{"formula": "Ti₂Cu₃", "sg": "I4/mmm, No. 139", "case": "+1% biaxial strain in the (001) plane", "xc": "HISS", "computed band gap [eV]": 0.0}
{"formula": "Lu₂WMo", "sg": "P4mm, No. 99", "case": "-1% biaxial strain in the (100) plane", "xc": "DFT (r2SCAN)", "computed band gap [eV]": 0.0}